DFT results

- Mn substituting for Al at the Σ3 (112)[1-10] symmetric tilt grain boundary in CsCl-type NiAl, solute concentration per unit boundary area: 1.24 nm⁻²: r2SCAN closest Mn-Ni approach 2.49 angstrom, closest Mn-Al approach 2.54 angstrom, expansion normal to the boundary relative to the clean boundary 0.00 angstrom, manganese solute magnetic moment 3.66 μB